Calculated properties

amorphous Si44O66 cell representing SiOₓ at x = 1.5, one He atom, deepest energy well in a single cell, centered 3.1 Å from the closest atom of the undisturbed matrix, with a closest contact of 3.11 Å between He and O by PBE0-D3(BJ) on r2SCAN+rVV10 geometries (remark: not checked against measurements; the glass is a bond-switching model) → solution energy E_sol (gas-phase reference, negative = bound) -0.05 eV
K atom inserted into amorphous HfO2, q = +1 e, Fermi level in mid-gap, arithmetic mean over the global-minimum sites of the cells by DD-PBE0 on r2SCAN geometries (remark: not checked against measurements; a learned potential made the glass; the glass settled further in some cells) → formation energy with μ_K set to the energy of an isolated K atom -2.26 eV
titanium silicide TiSi [Pnma, #62], copper atom occupying a titanium lattice site by PBEsol on r2SCAN geometries (remark: not checked against measurements) → Cu impurity formation energy, referenced to bulk Cu and bulk Ti 2.97 eV
titanium boride TiB2 [P6/mmm, #191], platinum atom occupying a boron lattice site by PBEsol on r2SCAN geometries (remark: not checked against measurements; may not be converged with the cell's size) → Pt impurity formation energy, referenced to bulk Pt and bulk B 5.71 eV
IrO2 [P42/mnm], Rh on Ir's site, rich limits set by the pure elements or spontaneous vacancies, ignoring other compounds by PBEsol on r2SCAN geometries (remark: not checked against measurements) → dissolution energy of Rh from bulk Rh (Ir-rich) -0.21 eV, dissolution energy of Rh from bulk Rh (O-rich) -2.86 eV
ScAl [Pm-3m], Ru on Sc's site by PBEsol on r2SCAN geometries (remark: not checked against measurements; may not be converged with the cell's size) → Ru impurity formation energy, referenced to bulk Ru and bulk Sc 0.60 eV
tungsten nitride WN [Pm-3m, #221], lanthanum atom occupying a tungsten lattice site, rich limits from the elemental reference phases or the onset of spontaneous vacancy formation, neglecting secondary compound phases by r²SCAN (remark: not checked against measurements) → dissolution energy of La from bulk La (W-rich) 4.18 eV, dissolution energy of La from bulk La (N-rich) 3.22 eV
vitreous LaAlO3, one Ne atom, deepest energy well in a single cell, centered 2.43 Å from the closest atom of the undisturbed matrix, with a closest contact of 2.57 Å between Ne and O by PBE0-D3(BJ) on r2SCAN+rVV10 geometries (remark: not checked against measurements; a learned potential made the glass) → solution energy E_sol (gas-phase reference, negative = bound) 0.50 eV
Ru-Al compound Ru2Al3 [I4/mmm, #139], niobium atom occupying an aluminum lattice site, most favorable crystallographically distinct site, rich conditions limited only by the pure elements or spontaneous vacancies, no other intermetallics or compounds included by optB86b-vdW on r2SCAN geometries (remark: not checked against measurements) → dissolution energy of Nb from bulk Nb (Ru-rich) -0.96 eV, dissolution energy of Nb from bulk Nb (Al-rich) 0.15 eV
tungsten silicide WSi2 [I4/mmm, #139], niobium interstitial by optB86b-vdW on r2SCAN geometries (remark: not checked against measurements; may not be converged with the cell's size; it pushes an atom of W off its site) → dissolution energy of Nb, referenced to bulk Nb 7.27 eV
vitreous WO3, one Ar atom, deepest energy well in a single cell, centered 3.17 Å from the closest atom of the undisturbed matrix, with a closest contact of 3.24 Å between Ar and O by rev-vdW-DF2 on r2SCAN+rVV10 geometries (remark: not checked against measurements; a learned potential made the glass; its cells are open ones, with large voids) → solution energy E_sol (gas-phase reference, negative = bound) -0.23 eV
NiSi2 [Fm-3m], Cu on Si's site by PBEsol on r2SCAN geometries (remark: not checked against measurements) → Cu impurity formation energy, referenced to bulk Cu and bulk Si -0.33 eV
Pd [Fm-3m, #225], bound vacancy–bromine pair, Br adjacent to 12 Pd, relative to the vacancy-free host and Br2 gas by r²SCAN (remark: not checked against measurements; run without spin, though r2SCAN would give the crystal moments) → solution energy without ZPE correction 1.17 eV, ZPE-corrected solution energy 1.17 eV
Fe [Im-3m, #229], bound vacancy–boron pair, ferromagnetic, B coordinated by 14 Fe, vacancy formation energy included, B referenced to α-rhombohedral B by r2SCAN on rescaled RPBE geometries (remark: not checked against measurements; this functional tends to overestimate metals' moments) → solution energy without ZPE correction 0.73 eV
Pt atom inserted into amorphous TiSi, relaxed from the largest voids, site-averaged by r²SCAN (remark: not checked against measurements; a learned potential made the glass) → E_sol (ref. bulk Pt) -1.35 eV
zirconium boride ZrB2 [P6/mmm, #191], silicon atom occupying a zirconium lattice site, rich limits from the elemental reference phases or the onset of spontaneous vacancy formation, neglecting secondary compound phases by RPBE on r2SCAN geometries (remark: not checked against measurements; may not be converged with the cell's size) → dissolution energy of Si from bulk Si (Zr-rich) 5.86 eV, dissolution energy of Si from bulk Si (B-rich) 2.87 eV
molybdenum phosphide MoP [P-6m2, #187], iridium atom occupying a molybdenum lattice site by RPBE on r2SCAN geometries (remark: not checked against measurements) → Ir impurity formation energy, referenced to bulk Ir and bulk Mo 1.65 eV
extra Ni atom in porous organosilicate glass (SiCOH) with two methyl groups to three Si, q = +1 e, Fermi level in mid-gap, arithmetic mean over the global-minimum sites of the cells by PBEsol on r2SCAN geometries (remark: not checked against measurements; the glass is a bond-switching model) → E_sol (ref. bulk Ni) 3.14 eV, formation energy with μ_Ni set to the energy of an isolated Ni atom -2.32 eV
NbAl3 [I4/mmm], Ir on Al's site, the lowest of the inequivalent sites, rich limits set by the pure elements or spontaneous vacancies, ignoring other compounds by RPBE on r2SCAN geometries (remark: not checked against measurements) → dissolution energy of Ir from bulk Ir (Nb-rich) -0.50 eV, dissolution energy of Ir from bulk Ir (Al-rich) 0.05 eV
vitreous Na2Si2O5, one triplet O2 molecule, deepest energy well in a single cell, centered 2.87 Å from the closest atom of the undisturbed matrix, with a closest contact of 2.55 Å between O and Na by rev-vdW-DF2 on r2SCAN+rVV10 geometries (remark: not checked against measurements; a learned potential made the glass; bonds of the glass change; the search can miss sites where the gas takes an electron or reacts) → solution energy E_sol (gas-phase reference, negative = bound) -0.27 eV
Ir atom inserted into amorphous Zr2Al2O7, q = +3 e, Fermi level in mid-gap, arithmetic mean over the global-minimum sites of the cells by PBEsol on r2SCAN geometries (remark: not checked against measurements; a learned potential made the glass) → E_sol (ref. bulk Ir) 4.02 eV, formation energy with μ_Ir set to the energy of an isolated Ir atom -4.35 eV
Ta2N [P-31m], interstitial Os by r²SCAN (remark: not checked against measurements) → dissolution energy of Os, referenced to bulk Os 6.18 eV
extra rhodium atom in sp² amorphous BN, q = +1 e, Fermi level in mid-gap, arithmetic mean over the global-minimum sites of the cells by r²SCAN (remark: not checked against measurements; the glass is a bond-switching model; the guest binds to a flaw of the glass in some cells; the glass settled further in some cells) → E_sol (ref. bulk Rh) 1.73 eV, formation energy with μ_Rh set to the energy of an isolated Rh atom -3.68 eV
a-Si:H with 10 at.% H (H12Si108 model), one Xe atom, deepest energy well in a single cell, centered 2.82 Å from the closest atom of the undisturbed matrix, with a closest contact of 3.05 Å between Xe and Si by PBE0-D3(BJ) on r2SCAN+rVV10 geometries (remark: not checked against measurements; a learned potential made the glass) → solution energy E_sol (gas-phase reference, negative = bound) 1.01 eV
Pt-Al compound PtAl2 [Fm-3m, #225], iron atom occupying a platinum lattice site by optB86b-vdW on r2SCAN geometries (remark: not checked against measurements) → Fe impurity formation energy, referenced to bulk Fe and bulk Pt 2.54 eV
Ru-Ti compound RuTi [Pm-3m, #221], C at a vacancy trap on the Ru sublattice, C with 1 Ru and 4 Ti neighbors, incl. vacancy formation, μ_C from diamond, μ_Ru from pure Ru by PBEsol on rescaled r2SCAN geometries (remark: not checked against measurements) → solution energy without ZPE correction 3.15 eV
ZrN [Fm-3m], Pd on N's site, rich limits set by the pure elements or spontaneous vacancies, ignoring other compounds by r²SCAN (remark: not checked against measurements) → dissolution energy of Pd from bulk Pd (Zr-rich) 2.62 eV, dissolution energy of Pd from bulk Pd (N-rich) 4.84 eV
molybdenum silicide Mo3Si [Pm-3n, #223], lithium atom occupying a silicon lattice site, rich limits from the elemental reference phases or the onset of spontaneous vacancy formation, neglecting secondary compound phases by r²SCAN (remark: not checked against measurements) → dissolution energy of Li from bulk Li (Mo-rich) 0.79 eV, dissolution energy of Li from bulk Li (Si-rich) 2.11 eV
tantalum nitride Ta4N5 [I4/m, #87], ruthenium interstitial by PBEsol on r2SCAN geometries (remark: not checked against measurements) → dissolution energy of Ru, referenced to bulk Ru 3.41 eV
molybdenum nitride MoN [Pnma, #62], lithium interstitial by r²SCAN (remark: not checked against measurements; the perfect host can distort, which makes this less sure) → dissolution energy of Li, referenced to bulk Li 2.44 eV
zirconium silicide ZrSi2 [Cmcm, #63], palladium atom occupying a zirconium lattice site, rich limits from the elemental reference phases or the onset of spontaneous vacancy formation, neglecting secondary compound phases by r²SCAN (remark: not checked against measurements) → dissolution energy of Pd from bulk Pd (Zr-rich) 2.20 eV, dissolution energy of Pd from bulk Pd (Si-rich) 0.61 eV
titanium aluminum nitride TiAlN2 [I41/amd, #141], bismuth atom occupying a nitrogen lattice site, chemically ordered alloy by RPBE on r2SCAN geometries (remark: not checked against measurements) → Bi impurity formation energy, referenced to bulk Bi and N2 13.25 eV